Simulation summary

Calculations on TaW2Sn (Ama2) with DFT-HSE06 yield a calculated electronic band gap of 0.00 eV.